Calculated properties

Q: What does r²SCAN give for ScHfNi4Al2 [P-6m2]?
A: The computed band gap is 0.00 eV.

Task: estimate the DFT-LDA result for PbS [Pm-3m] (at 6 GPa) (remark: doubtful).
Answer: density of states N(E) averaged over approximately E_F ± 0.2 eV 0.431 states/eV per atom